DFT results

Q: What does r²SCAN give for a Ga atom (bonded to 4 O; 3.65 Å from the defect) at an O vacancy (charge 0; the missing O was bonded to 3 In and 1 Zn; nearest metals In at 1.7 Å, Zn at 2.0 Å, In at 2.5 Å, In at 2.9 Å and In at 2.9 Å) in amorphous InGaZnO4 of low density (5.53 g/cm³) (remark: such values missed their lab check; a learned potential made the glass)?
A: The NQCC C_Q for Ga-71 is 13.4 MHz and the quadrupolar asymmetry parameter η_Q is 0.81.

Q: What does r²SCAN give for a Ga atom (bonded to 5 O and 1 H; to 4 O without the defect; 1.87 Å from the defect) at interstitial H (charge -1; as H on metal; nearest metals Zn at 1.6 Å, Ga at 1.9 Å, Zn at 2.3 Å, Ga at 2.8 Å and Ga at 3.0 Å) in amorphous In-Ga-Zn oxide (In:Ga:Zn = 2:3:1) (remark: such values missed their lab check; a learned potential made the glass; usually not the lowest form at this charge)?
A: The NQCC C_Q for Ga-71 is -18.4 MHz and the quadrupolar asymmetry parameter η_Q is 0.60.

Q: What does LAK on r2SCAN geometries give for a Ga atom (bonded to 4 O at 1.79 to 1.89 Å) in amorphous Ga2O3 (defect-free, quenched sample 2) (remark: such values missed their lab check; a learned potential made the glass; the sign means little, as η is near 1)?
A: The NQCC C_Q for Ga-71 is 14.0 MHz.

Q: What does HSE06 on r2SCAN geometries give for a Ga atom (bonded to 5 O at 1.89 to 1.97 Å) in amorphous In-Ga-Zn-O (In:Ga:Zn = 2:2:1) (defect-free, quenched sample 2) (remark: such values missed their lab check; a learned potential made the glass)?
A: The NQCC C_Q for Ga-71 is -15.2 MHz.